Simulation summary

Mg6Ag5Ga (space group Cmmm) by r2SCAN => maximum ρλ over the transport axes 14.4 ×10⁻¹⁶ Ω m²
Al3 Pd1 Sc3 Sn2 (space group P$\bar{6}$2m, no. 189) by r2SCAN => maximum ρλ over the transport axes 34.3 ×10⁻¹⁶ Ω m²
In1 Ni6 Ta1 (space group P4/mmm, no. 123) by r2SCAN => maximum ρλ over the transport axes 49.5 ×10⁻¹⁶ Ω m²
Co1 Ni1 Ti2 (space group P4/mmm, no. 123) by r2SCAN => maximum ρλ over the transport axes 27.5 ×10⁻¹⁶ Ω m²
Au10 La1 Sr1 (space group Pmmm, no. 47) by r2SCAN => maximum ρλ over the transport axes 25.5 ×10⁻¹⁶ Ω m²
Ir5 Mo2 Rh1 (space group Amm2, no. 38) by r2SCAN => maximum ρλ over the transport axes 10.5 ×10⁻¹⁶ Ω m²
Sc2CoSn2 (space group Ibam) by r2SCAN => maximum ρλ over the transport axes 48.0 ×10⁻¹⁶ Ω m²
Ba1 Te6 Y4 (space group Cmcm, no. 63) by r2SCAN+rVV10 => maximum ρλ over the transport axes 256 ×10⁻¹⁶ Ω m²